{"compound": "the reaction SiCl3* → SiCl2* + Cl* on Si-terminated C54-TiSi2(111)", "method": "RPBE//rev-vdW-DF2", "activation barrier from the adsorbed reactant [eV]": 0.11}